{"formula": "second intermediate in the aqueous cleavage of the Ge-Ge bond of Ge(OH)-Ge at a corner of a ten-atom cage cut from germanium and capped with H, as on a (111) face (a cluster model of germanium) by water", "case": "3 further explicit waters, in pure water, associative path; at this point: with the bond broken and a new group on the center", "xc": "B3LYP-D4/C-PCM", "r(Ge–Ge_leaving) [angstrom]": 4.150}
{"formula": "second transition state in the aqueous cleavage of the Ge-Ge bond of GeH(GeH3)(OH)-GeH3 (a cluster model of germanium) by water (helped by H3PO4)", "case": "3 further explicit waters, etchant at 1 mol/L, direct path with no adduct; at this point: H transfer", "xc": "B3LYP-D4/C-PCM", "r(Ge–Ge_leaving) [angstrom]": 7.956, "imaginary frequency magnitude [cm⁻¹]": 514}
{"formula": "the third transition state in the aqueous cleavage of the Ge-Ge bond of Ge(OH)F2-GeH3 (a cluster model of germanium) by water", "case": "3 further explicit waters, in pure water, associative path; at this point: H transfer", "xc": "B3LYP-D4/C-PCM", "r(Ge–Ge_leaving) [angstrom]": 4.402, "imaginary frequency magnitude [cm⁻¹]": 801}
{"formula": "the first transition state in the aqueous cleavage of the Ge-Ge bond of Ge(OH)2-Ge on an edge of a ten-atom cage cut from germanium and capped with H, as on a (100) face (a cluster model of germanium) by F⁻", "case": "3 further explicit waters, etchant at 1 mol/L, associative path; at this point: Ge-F forms", "xc": "B3LYP-D4/C-PCM", "r(Ge–Ge_leaving) [angstrom]": 2.499, "imaginary frequency magnitude [cm⁻¹]": 96, "d(Ge–F) of the forming bond [angstrom]": 2.258, "angle between the forming bond and the leaving-group bond [°]": 170}
{"formula": "first intermediate in the aqueous cleavage of the Ge-Ge bond of GeH2(OH)-GeH3 (a cluster model of germanium) by NH2O⁻", "case": "3 further explicit waters, etchant at 1 mol/L, associative path; at this point: adduct", "xc": "B3LYP-D4/C-PCM", "r(Ge–Ge_leaving) [angstrom]": 2.440}
{"formula": "the first intermediate in the aqueous cleavage of the Ge-Ge bond of Ge(GeH3)(OH)F-GeH3 (a cluster model of germanium) by HF", "case": "3 further explicit waters, etchant at 1 mol/L, associative path; at this point: adduct", "xc": "B3LYP-D4/C-PCM", "r(Ge–Ge_leaving) [angstrom]": 2.443}
{"formula": "third intermediate in the aqueous cleavage of the Ge-Ge bond of Ge(OH)2F-GeH3 (a cluster model of germanium) by OH⁻", "case": "3 further explicit waters, etchant at 1 mol/L, associative path; at this point: with the bond broken and a new group on the center", "xc": "B3LYP-D4/C-PCM", "r(Ge–Ge_leaving) [angstrom]": 4.469}
{"formula": "first intermediate in the aqueous cleavage of the Ge-Ge bond of GeH2(GeH3)-GeH3 (a cluster model of germanium) by OH⁻", "case": "no further explicit waters, etchant at 1 mol/L, associative path; at this point: adduct", "xc": "B3LYP-D4/C-PCM", "r(Ge–Ge_leaving) [angstrom]": 2.437, "Ge–O bond distance (new bond) [angstrom]": 2.043, "new bond–leaving group bond angle [°]": 94}
{"formula": "the second intermediate in the aqueous cleavage of the Ge-Ge bond of Ge(GeH3)(OH)2-GeH3 (a cluster model of germanium) by OH⁻", "case": "1 further explicit water, etchant at 1 mol/L, associative path; at this point: with the bond broken and a new group on the center", "xc": "B3LYP-D4/C-PCM", "r(Ge–Ge_leaving) [angstrom]": 4.147}